Calculations on the F-H pair (F_O–H_i) in baddeleyite-type hafnium oxide (O site, CN = 3 (Hf), d_avg = 2.08 Å, M = 0 μB (q = 0), 1 μB (q = -1)) with DFT-r2SCAN (remark: one charge is never the lowest (negative U); one charge would lose its carrier to a band; this method missed its lab check) yield a transition level above valence band (0/-1) of 4.77 eV and a transition level below conduction band (0/-1) of -0.19 eV.
Calculations on Si-site Cr (Cr_Si) in 4H-silicon carbide (Si(k) site, total magnetization 2 μ_B (q = 0) and 3 μ_B (q = -1)) with DFT-r2SCAN (remark: this method missed its lab check) yield a transition level above valence band (0/-1) of 2.20 eV and a transition level below conduction band (0/-1) of 0.41 eV. In experiments on SiC (4H, P63mc), the defect level below the conduction band is 0.74 eV (for Cr, acceptor, deep Cr3 level, DLTS) and the defect level below the conduction band is 0.18 eV (for Cr, acceptor).